Calculated properties

Crystal, Symmetry, System, Theory, Remark, Result, expt.
TiGe, P6_3/mmc, -, DFT (PBEsol), doubtful, average electron speed at the Fermi level 2.837 10⁵ m/s, -
β′-CuZn, -, 12 GPa, RPBE, -, average electron speed at the Fermi level 13.55 10⁵ m/s; free-carrier plasma energy averaged over all directions 9.768 eV; directionally averaged resistivity–mean free path product 7.043 10⁻¹⁶ Ω m², -
AgCuPt, F-43m, -, DFT (PBE), doubtful, average electron speed at the Fermi level 4.072 10⁵ m/s, -
NaPd, Fd-3m, -, DFT (PBEsol), -, average electron speed at the Fermi level 4.465 10⁵ m/s; free-carrier plasma energy averaged over all directions 4.316 eV; directionally averaged resistivity–mean free path product 14.84 10⁻¹⁶ Ω m², -
TaCo2Ag, P4/mmm, -, DFT (PBE), -, average electron speed at the Fermi level 4.217 10⁵ m/s, -
L12 Pt3Ag, Pm-3m, -, DFT (PBEsol), -, average electron speed at the Fermi level 4.320 10⁵ m/s; free-carrier plasma energy averaged over all directions 6.571 eV; directionally averaged resistivity–mean free path product 6.831 10⁻¹⁶ Ω m², -
hcp Re, P63/mmc, -, DFT (PBEsol), doubtful, average electron speed at the Fermi level 5.165 10⁵ m/s, -
Ag, Fm-3m, -, WC, -, average electron speed at the Fermi level 14.43 10⁵ m/s; free-carrier plasma energy averaged over all directions 9.304 eV; directionally averaged resistivity–mean free path product 8.381 10⁻¹⁶ Ω m², plasma energy 9.2 eV (optical constants)
B2 ZrRu, Pm-3m, "+3% (001) biaxial strain, out-of-plane dimension fixed", DFT (PBEsol), doubtful, average electron speed at the Fermi level 5.557 10⁵ m/s, -
PtCu, P-6m2, -, DFT (PBEsol), -, "average electron speed at the Fermi level 7.246 10⁵ m/s; free-carrier plasma energy averaged over all directions 6.929 eV; ω_p (basal plane) 7.643 eV; ħω_p,c 5.214 eV; directionally averaged resistivity–mean free path product 8.028 10⁻¹⁶ Ω m²; in-plane ρ_0 × λ (⊥ c) 6.835 10⁻¹⁶ Ω m²", -
SrSi, Cmcm, at the lattice parameters of BaSi, DFT (PBE), doubtful, average electron speed at the Fermi level 3.760 10⁵ m/s, -
CsCl-type LiMg, -, -, DFT (PBE), doubtful, average electron speed at the Fermi level 9.043 10⁵ m/s, -
LaTe, P63/mmc, -, DFT (PBEsol), -, average electron speed at the Fermi level 3.806 10⁵ m/s; polycrystalline shear modulus in the Voigt-Reuss-Hill approximation 25.56 GPa; Young's modulus (Voigt–Reuss–Hill average) 66.97 GPa; elastic constant C11 72.81 GPa; elastic constant C12 41.26 GPa; elastic constant C13 54.18 GPa, -
MoWC2, P-3m1, -, DFT (PBE), doubtful, average electron speed at the Fermi level 3.588 10⁵ m/s, -
hcp Mg, P63/mmc, +0.5% biaxial strain in the (0001) plane, DFT (PBEsol), doubtful, average electron speed at the Fermi level 9.205 10⁵ m/s, -
hcp Lu, -, -, DFT (PBE), -, average electron speed at the Fermi level 2.952 10⁵ m/s, -
alpha′-Ag3In, -, "biaxial ε_∥ = -1%, (001) plane", PBEsol+D3(BJ), -, average electron speed at the Fermi level 12.32 10⁵ m/s, -
RhGa3, Pm-3m, at the lattice parameters of RhAl3, optB88-vdW, doubtful, average electron speed at the Fermi level 4.727 10⁵ m/s, -
TaTiMo, P3m1, at the lattice parameters of TaWMo, optB88-vdW, doubtful, average electron speed at the Fermi level 3.096 10⁵ m/s, -
VN, P-6m2, at the lattice parameters of TaN, DFT (PBEsol), -, average electron speed at the Fermi level 2.086 10⁵ m/s; polycrystalline shear modulus in the Voigt-Reuss-Hill approximation 129.6 GPa; Young's modulus (Voigt–Reuss–Hill average) 270.0 GPa; elastic constant C11 275.9 GPa; elastic constant C12 47.70 GPa; elastic constant C13 -48.36 GPa, "unstrained VN (NaCl type, Fm-3m): shear modulus 142 GPa, Young's modulus 357 GPa"
NiAs-type NiS, -, -, DFT (r2SCAN), doubtful, average electron speed at the Fermi level 3.215 10⁵ m/s, -
Ba, Im-3m, 3 GPa, DFT (PBEsol), -, average electron speed at the Fermi level 4.441 10⁵ m/s; free-carrier plasma energy averaged over all directions 3.856 eV; directionally averaged resistivity–mean free path product 16.14 10⁻¹⁶ Ω m², -
L12 LaPd3, -, "biaxial ε_∥ = -1.2%, (001) plane", DFT (PBEsol), -, "average electron speed at the Fermi level 7.262 10⁵ m/s; free-carrier plasma energy averaged over all directions 4.591 eV; ω_p (basal plane) 4.570 eV; ħω_p,c 4.632 eV; directionally averaged resistivity–mean free path product 18.66 10⁻¹⁶ Ω m²; in-plane ρ_0 × λ (⊥ c) 18.84 10⁻¹⁶ Ω m²", -
NbC, P6_3/mmc, at the lattice parameters of NbN, SCAN, doubtful, average electron speed at the Fermi level 4.382 10⁵ m/s, -